Compound  Space group  Case  Functional  Result
half-Heusler ScNiSb  F-43m  -  DFT (LDA)  volume 17.8 Å³ per atom
orthorhombic PbGe2Te3  Immm  -  DFT-r2SCAN  calculated band gap 0.56 eV
monoclinic MnGeO2  C2/m  -  rev-vdW-DF2  volume 12.2 Å³ per atom
orthorhombic Sn2Si3Ge5  Imm2  under uniaxial strain of -1.5% in the [010] direction  vdW-DF-cx  energy relative to the unstrained cell 1.996 meV/atom; uniaxial stress, positive in tension -1.750 GPa
ReFe3Ge8  C222  -  DFT (LDA)  density 9.245 g/cm³; mean distance to the nearest neighbour 2.489 Å; lattice constant a 4.952 Å; lattice constant b 8.236 Å; lattice constant c 8.233 Å; mean distance from the Re site to its 10 nearest neighbours 2.547 Å
orthorhombic Cs2PtH3F3  Fmm2  -  DFT-r2SCAN  energy of formation -1.47 eV per atom
tetragonal ZnCd3Se4  I-42m  under uniaxial strain of -0.8% in the [110] direction  CHGNet 0.3.0+D3(BJ) (machine-learned potential)  energy relative to the unstrained cell 0.119 meV/atom; uniaxial stress, positive in tension -0.182 GPa
cubic Mg2AuAg  Fm-3m  -  DFT-r2SCAN  lowest optical phonon at the zone centre (negative if imaginary) 77.97 cm⁻¹